Simulation summary

Crystal & Space group & Case & Functional & Remark & Result \\
\hline
Ag$_{2}$Al$_{4}$CuIr & P3m1 & (11$\bar{2}$0) surface, slab thickness = 4.2 Å & r²SCAN & - & avg. NN distance r$_{NN}$ 2.508 Å; film thickness (nucleus to nucleus) 2.815 Å; min. internuclear distance 2.401 Å \\
ordered Sn$_{0.3125}$Ge$_{0.625}$Si$_{0.0625}$ & P3m1 & neutral Sn vacancy (site 4 of 5), 48-site supercell, all Δμ = 0 relative to the elemental phases & LDA & doubtful & ΔE$_{f}$ 1.56 eV \\